First-principles data

Formula  Symmetry  System  Theory  Al-N bond length (most elongated bond of this type) under a tensile strain of 0% [Å]  Al-N bond length (most elongated bond of this type) under a tensile strain of 1% [Å]  Al-N bond length (most elongated bond of this type) under a tensile strain of 2.5% [Å]  Al-N bond length (most elongated bond of this type) under a tensile strain of 5% [Å]  Al-N bond length (most elongated bond of this type) under a tensile strain of 7.5% [Å]  Al-N bond length (most elongated bond of this type) under a tensile strain of 10% [Å]
AlN  P63mc  ordered alloy with Zn on 1 of 8 Al sites, wurtzite structure, neutral Al7ZnN8 cell of symmetry P3m1, in tension along [0001], other stresses relaxed  r2SCAN meta-GGA  1.912  1.922  1.940  1.977  2.023  2.082